First-principles data

Task: estimate the optB88-vdW//rev-vdW-DF2 result for the decomposition of adsorbed Ru(acac)2 to adsorbed Ru(acac) and adsorbed acetylacetonate on Ru(0001) (acac: acetylacetonate) (remark: the same calculation in rev-vdW-DF2 missed its lab check).
Answer: activation barrier from the adsorbed reactant 0.77 eV

Task: estimate the RPBE//rev-vdW-DF2 result for C2H2(a) → CHC(a) + H(a) on the Si-terminated (111) face of NiSi2.
Answer: activation barrier from the adsorbed reactant 1.51 eV and energy of the transition state relative to the gas-phase reactant 0.23 eV

Task: estimate the rev-vdW-DF2 result for the reaction Rh(Cp)* → Rh* + (Cp)* on Rh(111) precovered with 7.9 CO per nm² (1.01 nm² cell) (remark: this method missed its lab check on clean surfaces' barriers; a lower path may have been missed; DFT didn't follow the whole path).
Answer: activation barrier from the adsorbed reactant 1.67 eV and reverse activation barrier from the separately adsorbed products 1.01 eV

Task: estimate the optB88-vdW//rev-vdW-DF2 result for the reaction BHN(CH3)2* → BN(CH3)2* + H* on Mo(111) (remark: the same calculation in rev-vdW-DF2 missed its lab check).
Answer: activation barrier from the adsorbed reactant 0.25 eV

Q: What does r2SCAN+rVV10//rev-vdW-DF2 give for BH3(ads) → BH2(ads) + H(ads) on the Ni(111) surface (remark: the same calculation in rev-vdW-DF2 missed its lab check)?
A: The activation barrier from the adsorbed reactant is 0.36 eV and the energy of the transition state relative to the gas-phase reactant is -2.20 eV.

Q: What does RPBE//rev-vdW-DF2 give for the reaction P2* → 2 P* on Si-terminated MnP-type RhSi(011) (axes b < a < c)?
A: The activation barrier from the adsorbed reactant is 0.29 eV.

Q: What does rev-vdW-DF2 give for the reaction Mo((CH3)3CN)2(N(CH3)2)(NH3)* → Mo((CH3)3CN)2(N(CH3)2)* + NH3* on Mo/N-terminated β-Mo2N(001) (remark: this method missed its lab check; the program warned about an electronic state; the barrier may be too low, as DFT didn't follow the whole path)?
A: The activation barrier from the adsorbed reactant is 0.13 eV.

Task: estimate the RPBE//rev-vdW-DF2 result for the decomposition of adsorbed TaI3 to adsorbed TaI2 and adsorbed I on the nitrogen-terminated (10-11) face of ε-TaN.
Answer: activation barrier from the adsorbed reactant 0.04 eV